First-principles data

crystal; symmetry; system; theory; result
YSc2Ga3N6; No. 5; -; PET-OMat-S (machine-learned potential); formation energy -0.90 eV per atom
Na2CaNI; No. 123; +1.5% [100] uniaxial strain; PET-OMat-S (machine-learned potential); volume 23.6 Å³ per atom